Computed values

DFT (r2SCAN) run on Sc₃₁GaO₃₂(O₂)₁₆ (Cm, monoclinic) finished: mass per unit volume = 4.10 g/cm3, E_compound − E_competing phases = 87 meV atom⁻¹, atomisation energy per atom = 6.31 eV atom⁻¹
DFT (r2SCAN) run on Ba₂AlGe₂(001) slab (C2/m, monoclinic) finished: surface energy γ = 0.33 J m⁻²